First-principles data

AgSn2Se3 [#164] by r2SCAN+rVV10 => net magnetization 0.00 μ_B/atom
kappa-Al2O3 by r²SCAN => formation energy per atom -3.28 eV/atom; vs lab value: formation enthalpy = -3.4544 eV/atom (κ, 298 K)